{"compound": "hydroxylated α-cristobalite SiO2(101) (single silanols, 4.9 OH/nm²)", "system": "reaction O-Ge(OMe)3* + H2O → O-Ge(OH)(OMe)2* + MeOH (co-reactant's ligand exchange; following O-H* + Ge(OMe)4 → O-Ge(OMe)3* + MeOH; the grafted Ge is bonded to one O of the surface), 1.63 nm² supercell", "method": "transition-state theory on RPBE//r2SCAN+rVV10", "remark": "r2SCAN+rVV10 missed its lab check on barriers; a higher saddle may lie on the way; this method's largest rise lies between other states", "log10 k for the surface reaction of the adsorbed reactant (k in s⁻¹, 300 °C)": 5.6, "log10 k for the surface reaction of the adsorbed reactant (k in s⁻¹, 400 °C)": 6.7}